* gallium zinc oxide (amorphous, 1 Ga per 5 Zn), Zn atom (with a share of the trapped electrons; neighbours O at 1.94, 1.98 and 2.46 Å; nearest metal Ga at 2.42 Å; 1.51 Å from the defect) at an O vacancy with one H 2.8 Å away (charge -1; as H on metal; the missing O was bonded to 1 Ga and 2 Zn; the metals nearest to the vacant site are Zn at 1.5 Å, Ga at 1.6 Å, Zn at 1.9 Å, Zn at 3.2 Å and Zn at 3.5 Å): LAK ΔSCF on r2SCAN geometries (remark: not checked against measurements; a learned potential made the glass; metals trap two of the electrons, and in HSE06 such forms are almost never as stable as charge +1; without the cell's charged background, about 0.2 eV higher per unit of positive charge) core-level Zn 2p binding-energy shift (relative to its element's mean in the defect-free film) 0.20 eV